Simulation summary

Q: What does harmonic transition-state theory on optB88-vdW//rev-vdW-DF2 give for the reaction Ir(C2H4)2(acac)* → Ir(CH3C(O)CC(CH3)O)(C2H4)2* + H* on Ir(111) precovered with 15.5 Zn per nm² (1.61 nm² cell, acac: acetylacetonate) (remark: the same calculation in rev-vdW-DF2 missed its lab check on clean surfaces' barriers; the barrier may be far too high, as the path may not begin at the reactant's lowest pose; may be too fast, as any rise to the separated fragments isn't counted)?
A: The log10 of the forward rate constant in s⁻¹ at 200 °C is -3.4, the log10 of the forward rate constant in s⁻¹ at 300 °C is -0.7, the log10 of the forward rate constant in s⁻¹ at 400 °C is 1.3 and the log10 of the reaction probability per gas-surface collision at 300 °C is -10.0.

Q: What does harmonic transition-state theory on rev-vdW-DF2 give for cyclo[CCCHCH(O)CH]_ad → CHCCCHCHO_ad on the (100) surface of Rh (remark: this method missed its lab check on barriers)?
A: The log10 of the forward rate constant in s⁻¹ at 200 °C is 2.4, the log10 of the forward rate constant in s⁻¹ at 300 °C is 4.4, the log10 of the forward rate constant in s⁻¹ at 400 °C is 5.9 and the log10(k_−1/s⁻¹), reverse step, T = 300 °C is -2.8.

Q: What does harmonic transition-state theory on r²SCAN+rVV10//rev-vdW-DF2 give for the reaction Mo(C2H5)Cp2Cl* → Mo(C2H4)Cp2Cl* + H* on Mo(110) (remark: the same calculation in rev-vdW-DF2 missed its lab check on barriers; an adsorbate's ring lies on the surface, and has nearly left its metal; the barrier may be far too high, as the path may not begin at the reactant's lowest pose)?
A: The log10 of the forward rate constant in s⁻¹ at 200 °C is 9.1, the log10 of the forward rate constant in s⁻¹ at 300 °C is 9.8, the log10 of the forward rate constant in s⁻¹ at 400 °C is 10.3 and the log₁₀(k_−1/s⁻¹), reverse step, per site with θ = 1 for each reacting adsorbate, T = 300 °C is -2.3.

Q: What does harmonic transition-state theory on optB88-vdW//rev-vdW-DF2 give for the reaction AlH3(N(CH3)3)* → AlH3* + N(CH3)3* on Ru(0001) precovered with 13.8 Al per nm² (1.02 nm² cell) (remark: the same calculation in rev-vdW-DF2 missed its lab check on clean surfaces' barriers; an adsorbed state may be short-lived; the surface itself rearranges; no saddle, as the path falls straight to the products; may be too fast, as any rise to the separated fragments isn't counted)?
A: The log10 of the forward rate constant in s⁻¹ at 200 °C is 9.7, the log10 of the forward rate constant in s⁻¹ at 300 °C is 10.2 and the log10 of the forward rate constant in s⁻¹ at 400 °C is 10.5.

Q: What does harmonic transition-state theory on rev-vdW-DF2 give for chlorine loss from adsorbed SiBrCl3 (SiBrCl3* → SiBrCl2* + Cl*) on the Si/Ti-terminated C54-TiSi2(131) slab with bulk axes a < b < c (remark: this method missed its lab check on barriers)?
A: The log10 of the forward rate constant in s⁻¹ at 200 °C is 12.5, the log10 of the forward rate constant in s⁻¹ at 300 °C is 12.6, the log10 of the forward rate constant in s⁻¹ at 400 °C is 12.6, the log₁₀(k_−1/s⁻¹), reverse step, per site with θ = 1 for each reacting adsorbate, T = 300 °C is -10.5 and the log10 of the reaction probability per gas-surface collision at 300 °C is 0.0.

Task: estimate the harmonic transition-state theory on rev-vdW-DF2 result for the reaction Hf(CH3O)(MeCp)2(CH3)* + H* → Hf(MeCp)2(CH3)* + CH3OH* on Hf/N-terminated HfN(100) (remark: this method missed its lab check on barriers; the barrier may be far too high, as the path may not begin at the reactant's lowest pose).
Answer: log10 of the forward rate constant in site⁻¹ s⁻¹ at 200 °C and unit coverages -16.5, log10 of the forward rate constant in site⁻¹ s⁻¹ at 300 °C and unit coverages -11.5, log10 of the forward rate constant in site⁻¹ s⁻¹ at 400 °C and unit coverages -8.0 and log₁₀(k_−1/s⁻¹), reverse step, per site with θ = 1 for each reacting adsorbate, T = 300 °C 4.4

Q: What does harmonic transition-state theory on optB88-vdW//rev-vdW-DF2 give for HCO* → CO* + H* on Al/Cu-terminated η2-CuAl(001) (axes b < c < a) (remark: the same calculation in rev-vdW-DF2 missed its lab check on barriers)?
A: The log10 of the forward rate constant in s⁻¹ at 200 °C is 5.9, the log10 of the forward rate constant in s⁻¹ at 300 °C is 7.4, the log10 of the forward rate constant in s⁻¹ at 400 °C is 8.4 and the log₁₀(k_−1/s⁻¹), reverse step, per site with θ = 1 for each reacting adsorbate, T = 300 °C is 11.2.

Task: estimate the harmonic transition-state theory on RPBE//rev-vdW-DF2 result for CH2CH(CH2)NH2* → CH2CH(CH2)NH* + H* on the Al-terminated NiAl(100) surface.
Answer: log10 of the forward rate constant in s⁻¹ at 200 °C 1.1, log10 of the forward rate constant in s⁻¹ at 300 °C 3.2, log10 of the forward rate constant in s⁻¹ at 400 °C 4.7 and log₁₀(k_−1/s⁻¹), reverse step, per site with θ = 1 for each reacting adsorbate, T = 300 °C -4.6